DFT results

one-shot HSE06 on r2SCAN+rVV10 orbitals and geometries gives a t-HfO2 (101) slab in vacuum (P42/nmc, 5 cation layers) (planes indexed using lattice constants 3.6, 3.6, 5.2 Å, surface oxygen replaced by NH, 2 on each face of the 45 Å² cell) (remark: this method missed its lab check; it may have no barrier to the lower form; sensitive to the arrangement of H; only metastable; the k-mesh can miss a band edge) an IP (bulk VBM, average of both sides) of 7.41 eV.
r2SCAN+rVV10 gives an unsupported 6-cation-layer ZrO2 (100) slab cleaved from the centrosymmetric orthorhombic Pbcn phase (orientation given for a 5.0 × 5.6 × 5.2 Å bulk cell, uncapped film at its equilibrium in-plane lattice constants, areas referred to the as-cut film) (remark: not checked against measurements; the Pbcn crystal isn't quite a minimum; the film left that phase as it relaxed, and what it became depends on the search; the k-mesh can miss a band edge) a surface ionization potential on the side where the vacuum level lies higher of 7.57 eV, an E_vac − E_VBM at the surface with the lower E_vac of 7.32 eV, an E_vac − E_CBM at the surface with the higher vacuum level of 3.79 eV, an electron affinity Eea of the termination with the lower vacuum energy of 3.53 eV and a computed VBM–CBM gap (counting any surface states) of 3.8 eV.
HSE06 on r2SCAN+rVV10 geometries predicts that a freestanding (111)-oriented Hf0.5Zr0.5O2 thin film 3 cation layers thick, cut from the ferroelectric orthorhombic Pca2_1 phase (polar along c, Hf and Zr ordered in alternate layers, after adsorption of 4 H2O on each face of the 45 Å² cell) (remark: this method missed its lab check; some molecules are loosely bound and turn easily; sensitive to the arrangement of H; the k-mesh can miss a band edge) has a bulk-based ionization potential (IP) of the positive polar face of 6.22 eV and an IE from the bulk valence band edge (P⁻ face) of 8.70 eV.